First-principles data

Sr2Zn3Ga4Si (P-4m2), neutral Ga vacancy (site 3 of 3), 30-atom cell by PBEsol => electronic density of states near the Fermi level (within about 0.4 eV) 0.333 states/eV per atom
BiMg₆Sn₅ (C2/m, monoclinic) by r2SCAN => electronic density of states near the Fermi level (within about 0.4 eV) 0.378 states/eV per atom